Computed values

Calculations on Sr2NiTeO6 (Fm-3m, no. 225) with r2SCAN+U yield an energy above the convex hull of 10 meV per atom, a crystal density of 6.12 g/cm^3 and a formation energy with SOC of -2.210 eV per atom. As measured, Sr2NiTeO6 (monoclinic distorted perovskite, C2/m) has a density of 6.15 g/cm³ (X-ray density, X-ray diffraction). With r2SCAN meta-GGA, we obtain for La2RhIrGe2 (Pmc21, no. 26) a CIELAB lightness L* of 73, a CIELAB a* of 0.00, a b* value of 0.00 and a CIELAB chroma C* of 0.00. With r2SCAN meta-GGA, we obtain for Pa2N3F (C2/m, no. 12) an average QTAIM charge of Pa of 2.70 e, an average QTAIM charge of N of -1.53 e and an average QTAIM charge of F of -0.80 e. Calculations on Cs3Rb3CaCl8 (R-3m, no. 166) with r2SCAN+rVV10 yield a me* (∥ ab) of 0.52 m0 and a c-axis electron effective mass of 0.55 m0. With r2SCAN+rVV10, we obtain for MnSeS (R3m, no. 160) a me* of 1.00 m0. Calculations on Y2MoCoSi2C (Cm, no. 8) with r2SCAN meta-GGA yield a C46 of 0.9 GPa. Calculations on Ba2VCl6 (P21/c, no. 14) with r2SCAN+U+rVV10 yield a Néel temperature TN of 1.0 K, a mean-field estimate of the ordering temperature of 1.4 K, a Curie–Weiss temperature of -1.2 K, an energy width of the spin-wave spectrum of 0.36 meV, a maximum magnon velocity of 0.19 km s⁻¹ and a smallest spin wave velocity of 0.06 km s⁻¹. Calculations on C16H14O6Zn (P21, no. 4) with r2SCAN+SOC yield a SOC-induced valence-band spin splitting of 0.00 meV and an energy separation of the spin-split conduction bands of 0.00 meV. With HSE06 hybrid DFT, we obtain for RbBa2PuO6 (P21/c, no. 14) a calculated smallest direct gap of 3.44 eV. Calculations on SrYMg2 (P4/mmm, no. 123) with r2SCAN meta-GGA yield a width of the hyperbolic region of 0.00 eV and an average interband contribution to Im(ε) in the 800–2500 nm range of 29. Calculations on LaY2P3 (P-3m1, no. 164) with HSE06 hybrid DFT yield a calculated band gap of 0.0 eV. With r2SCAN meta-GGA, we obtain for Y3Mg2RhIr2Sn (Amm2, no. 38) a DOS at EF with SOC of 0.58 per eV per atom. With r2SCAN meta-GGA, we obtain for Y4N3 (Pm-3m, no. 221) a R(450 nm) of 26 %, a R(550 nm) of 24 %, a R(633 nm) of 33 % and a R(650 nm) of 33 %. With r2SCAN+SOC, we obtain for Fe5Al4 (I4/mmm, no. 139) a net spin magnetization of 1.24 T. With r2SCAN meta-GGA, we obtain for TiCoPt (Cmcm, no. 63) a partial DOS of Ti 3d states at EF per eV and Ti atom of 0.49, a partial DOS of Co 3d states at EF per eV and Co atom of 0.58 and a partial DOS of Pt 5d states at EF per eV and Pt atom of 0.21. Calculations on Mg8Ru (I4/mmm, no. 139) with r2SCAN meta-GGA yield an ε″ (interband, 3 eV) of 11 and an ε″ (interband, 5 eV) of 2.2.